First-principles data

With HSE06 on r²SCAN+rVV10 geometries, we obtain for Sc-substituted m-phase HfO2 (P21/c) with a Sc cation fraction of 6.25% and a compensating O-vacancy fraction of 1.56% (clamped to the polar phase's (001) plane at -2% biaxial strain, in its own lowest orientation, one quasi-random Hf30Sc2O63 cell) (remark: not checked against measurements) a total energy relative to the ferroelectric orthorhombic (Pca2_1) film of -54.0 meV per formula unit.